Simulation summary

| Formula | System | Theory | Remark | Energy change of the conversion reaction [eV] |
|---|---|---|---|---|
| clean GeO₂(110) (rutile) | reaction Ge* + 2 Al(CH3)3(g) → [2 Al in Ge's place, with 2 CH3 adsorbed]* + Ge(CH3)4(g) at a top Ge atom (originally bonded to 5 O), A = 1.43 nm² per surface cell | ωB97M-V//r2SCAN+rVV10 | not checked against measurements; a state may be metastable; sensitive to the slab's thickness | -8.83 |
| bare rutile TiO2(110) | reaction Ti* + SiBr4(g) → [1 Si in Ti's place]* + TiBr4(g) at a top Ti atom (originally bonded to 5 O), 1.15 nm² cell | ωB97M-V//r2SCAN+rVV10 | not checked against measurements; sensitive to the slab's thickness | -0.25 |
| clean Cu₂O(111) | reaction Cu* + Ga(CH3)3(g) → [1 Ga in Cu's place, with 2 CH3 adsorbed]* + Cu(CH3)(g) at a top Cu atom (originally bonded to 1 O), A = 1.24 nm² per surface cell | rev-vdW-DF2//r2SCAN+rVV10 | not checked against measurements | 0.09 |